First-principles data

We ran r2SCAN on hexagonal Si<sub>2</sub>Ta and found that its magnetic moment is 0.00 μB/atom.
When tavorite HLiMnO<sub>5</sub>P is calculated with r2SCAN, the highest magnetic moment on any atom is 3.33 μB, the magnetization is 0.00 T and the ferromagnetic stabilization energy relative to the lowest competing magnetic order is -5 meV per magnetic atom.
When Ag2W2O7 (P-1) is calculated with r²SCAN+rVV10, the ΔE<sub>f</sub> is -1.77 eV per atom.
When CaO<sub>11</sub>Ta<sub>4</sub> (P6<sub>3</sub>22, hexagonal) is calculated with r²SCAN+rVV10, the ΔE<sub>f</sub> is -3.25 eV per atom.
When Sm4N2S3 (C2/m) is calculated with r2SCAN, the G-modulus is 43 GPa and the tensile modulus is 109 GPa.
We ran r²SCAN+U on Gd<sub>2</sub>Mo<sub>4</sub>O<sub>15</sub> (P2<sub>1</sub>/c, monoclinic) and found that its compression modulus is 49 GPa.
We ran r²SCAN+rVV10 on GdSbTe<sub>3</sub> (R3m, rhombohedral) and found that its calculated band-gap energy is 0.92 eV.
When Li<sub>2</sub>N<sub>2</sub>Zr (P-3m1, trigonal) is calculated with r2SCAN, the compression modulus is 143 GPa.